{"compound": "TaVIr2", "space_group": "I-4m2", "method": "HSE06", "C13 [GPa]": 218.7, "C33 [GPa]": 442.1, "C44 [GPa]": 98.66, "ν (Hill average)": 0.374, "polycrystalline longitudinal sound velocity [km s⁻¹]": 4.907, "transverse elastic wave velocity in the polycrystal [km s⁻¹]": 2.203}
{"compound": "Zn3SeTe2", "space_group": "P63mc", "method": "PBEsol", "C13 [GPa]": 30.32, "C33 [GPa]": 106.6, "C44 [GPa]": 20.32, "ν (Hill average)": 0.301, "polycrystalline longitudinal sound velocity [km s⁻¹]": 3.917, "transverse elastic wave velocity in the polycrystal [km s⁻¹]": 2.088}
{"compound": "Ca2In2S5", "space_group": "P-3m1", "method": "rVV10", "C13 [GPa]": 24.79, "C33 [GPa]": 60.29, "C44 [GPa]": 11.81, "ν (Hill average)": 0.323}
{"compound": "WRuN2", "space_group": "P3m1", "method": "HSE06", "remark": "doubtful: it relaxed to a cell whose proportions differ from the given one's by over 8%", "C13 [GPa]": 238.6, "C33 [GPa]": 614.3, "C44 [GPa]": 54.76, "ν (Hill average)": 0.384, "polycrystalline longitudinal sound velocity [km s⁻¹]": 5.990, "transverse elastic wave velocity in the polycrystal [km s⁻¹]": 2.603}
{"compound": "Co2NiAl2", "space_group": "R3m", "method": "PBEsol", "C13 [GPa]": 91.77, "C33 [GPa]": 345.1, "C44 [GPa]": 77.93, "largest on-site spin moment [μ_B]": 0.954, "ν (Hill average)": 0.312, "polycrystalline longitudinal sound velocity [km s⁻¹]": 6.532}
{"compound": "BaCa3Se4", "space_group": "P63/mmc", "method": "PBEsol", "C13 [GPa]": 31.58, "C33 [GPa]": 86.31, "C44 [GPa]": 36.73, "ν (Hill average)": 0.243, "polycrystalline longitudinal sound velocity [km s⁻¹]": 4.495, "transverse elastic wave velocity in the polycrystal [km s⁻¹]": 2.618}
{"compound": "LiSrP", "space_group": "R-3m", "method": "PBEsol", "C13 [GPa]": 21.39, "C33 [GPa]": 77.74, "C44 [GPa]": 7.76, "ν (Hill average)": 0.316, "polycrystalline longitudinal sound velocity [km s⁻¹]": 4.677, "transverse elastic wave velocity in the polycrystal [km s⁻¹]": 2.426}
{"compound": "ScInN2", "space_group": "R-3m", "method": "PBEsol", "C13 [GPa]": 99.98, "C33 [GPa]": 374.3, "C44 [GPa]": 103.7, "ν (Hill average)": 0.243, "polycrystalline longitudinal sound velocity [km s⁻¹]": 7.372, "transverse elastic wave velocity in the polycrystal [km s⁻¹]": 4.293}
{"compound": "BaSrTe2O6", "space_group": "R-3", "method": "PBEsol", "C13 [GPa]": 31.07, "C33 [GPa]": 55.15, "C44 [GPa]": 18.32, "ν (Hill average)": 0.303, "polycrystalline longitudinal sound velocity [km s⁻¹]": 3.998, "transverse elastic wave velocity in the polycrystal [km s⁻¹]": 2.126}
{"compound": "La2SbTe", "space_group": "R-3m", "method": "HSE06", "C13 [GPa]": 44.93, "C33 [GPa]": 78.16, "C44 [GPa]": 48.21, "ν (Hill average)": 0.274, "polycrystalline longitudinal sound velocity [km s⁻¹]": 3.914, "transverse elastic wave velocity in the polycrystal [km s⁻¹]": 2.186}
{"compound": "MoSi2-type Ti2Pd", "space_group": "I4/mmm", "method": "PBEsol", "C13 [GPa]": 128.3, "C33 [GPa]": 192.8, "C44 [GPa]": 92.92, "ν (Hill average)": 0.308, "polycrystalline longitudinal sound velocity [km s⁻¹]": 5.851, "transverse elastic wave velocity in the polycrystal [km s⁻¹]": 3.081}
{"compound": "TiPtPd2", "space_group": "P4/mmm", "method": "HSE06", "C13 [GPa]": 159.1, "C33 [GPa]": 332.3, "C44 [GPa]": 127.3, "ν (Hill average)": 0.292, "polycrystalline longitudinal sound velocity [km s⁻¹]": 5.316, "transverse elastic wave velocity in the polycrystal [km s⁻¹]": 2.883}
{"compound": "AgScSe2", "space_group": "I-42d", "method": "PBEsol", "C13 [GPa]": 53.52, "C33 [GPa]": 66.48, "C44 [GPa]": 7.75, "ν (Hill average)": 0.442, "polycrystalline longitudinal sound velocity [km s⁻¹]": 3.634, "transverse elastic wave velocity in the polycrystal [km s⁻¹]": 1.172}
{"compound": "Zr2MoIn", "space_group": "P4/mmm", "method": "PBEsol", "C13 [GPa]": 100.2, "C33 [GPa]": 145.2, "C44 [GPa]": 47.26, "direction-averaged ω_p [eV]": 4.061, "intraband plasma frequency ω_p (E ∥ ab) [eV]": 4.300, "ħω_p,c [eV]": 3.535}
{"compound": "Al2AsSb", "space_group": "P3m1", "method": "LDA", "C13 [GPa]": 32.70, "C33 [GPa]": 134.0, "C44 [GPa]": 26.89, "ν (Hill average)": 0.277, "Vickers hardness (empirical model) [GPa]": 5.078, "polycrystalline longitudinal sound velocity [km s⁻¹]": 5.147}
{"compound": "TiNbMoAl", "space_group": "P4mm", "method": "PBEsol", "C13 [GPa]": 118.5, "C33 [GPa]": 222.1, "C44 [GPa]": 78.80, "direction-averaged ω_p [eV]": 3.116, "intraband plasma frequency ω_p (E ∥ ab) [eV]": 3.256, "ħω_p,c [eV]": 2.814}
{"compound": "SnGe2STe2", "space_group": "P3m1", "method": "PBEsol", "C13 [GPa]": 28.44, "C33 [GPa]": 54.02, "C44 [GPa]": 38.11, "ν (Hill average)": 0.227, "polycrystalline longitudinal sound velocity [km s⁻¹]": 3.748, "transverse elastic wave velocity in the polycrystal [km s⁻¹]": 2.228}
{"compound": "Ba3Ga2O6", "space_group": "I4/mmm", "method": "PBEsol", "C13 [GPa]": 60.60, "C33 [GPa]": 182.4, "C44 [GPa]": 45.11, "ν (Hill average)": 0.304, "polycrystalline longitudinal sound velocity [km s⁻¹]": 5.164, "transverse elastic wave velocity in the polycrystal [km s⁻¹]": 2.739}
{"compound": "Sc3TiIn4", "space_group": "I4/mmm", "method": "PBEsol", "C13 [GPa]": 61.01, "C33 [GPa]": 125.7, "C44 [GPa]": 68.58, "ν (Hill average)": 0.241, "polycrystalline longitudinal sound velocity [km s⁻¹]": 4.780, "transverse elastic wave velocity in the polycrystal [km s⁻¹]": 2.794}